DFT results

Pd (palladium) / DFT-PBE / G<sub>VRH</sub> 42.16 GPa / E<sub>VRH</sub> 116.8 GPa / elastic constant C<sub>11</sub> 200.4 GPa / elastic constant C<sub>12</sub> 155.1 GPa / elastic constant C<sub>44</sub> 63.86 GPa / Poisson's ratio (Voigt–Reuss–Hill average) 0.386; vs experimental value: shear modulus 43 GPa (polycrystal, 298 K, coarse-grained, ultrasonic), Young's modulus 123 GPa (fcc), C11 227.1 GPa (single crystal, 300 K), C12 173 GPa (single crystal, 298 K), C44 70.8 GPa (fcc, single crystal), Poisson's ratio 0.394 (fcc, 298 K, annealed)
MgZnF4 (Cmmm) / DFT-PBE / G<sub>VRH</sub> 40.39 GPa / E<sub>VRH</sub> 106.2 GPa
Yb<sub>4</sub>Se<sub>3</sub>S (Pm-3m, #221) / PET-OMat-S (machine-learned potential) / G<sub>VRH</sub> 29.34 GPa / E<sub>VRH</sub> 79.26 GPa / frequency of the highest optical mode at Γ in the computed cell 220.0 cm⁻¹ / alloy formation enthalpy from the Fm-3m parent compounds YbSe and YbS 19.92 meV atom⁻¹ / Poisson's ratio (Voigt–Reuss–Hill average) 0.351 / polycrystalline longitudinal sound velocity 3.739 km s⁻¹
PbSiSn<sub>2</sub> (Cm, #8) / PET-OMat-S (machine-learned potential) / G<sub>VRH</sub> 20.25 GPa / E<sub>VRH</sub> 51.57 GPa / frequency of the highest optical mode at Γ in the computed cell 303.8 cm⁻¹ / alloy formation enthalpy from the Cm parent compounds SiSn and PbSn 56.28 meV atom⁻¹